First-principles data

aqueous [Mn(OH)2(H2O)3], distorted trigonal bipyramidal, sextet by ωB97M-V/SMD//B3LYP-D4 with no outer waters => Mn–OH Wiberg bond index 0.33, minimum manganese–water Wiberg bond index 0.12, maximum Mn–OH₂ Wiberg bond index 0.13